Compound, Symmetry, Case, Method, Lowest optical phonon frequency at Γ (imaginary shown as negative) [cm-1]
orthorhombic AlIn2P2As, No. 44, -2% [010] uniaxial strain, GGA-PBEsol, 66.36
In2CrO6, P-31m, "+3% uniaxial strain along [0001], other dimensions held", MACE-MPA-0+D3(BJ) (machine-learned potential), 53.52
trigonal BAlAs2, No. 164, -, r²SCAN, -260.9
K2CdF2I2, P4/mmm, -, SevenNet-l3i5+D3(BJ) (machine-learned potential), 38.90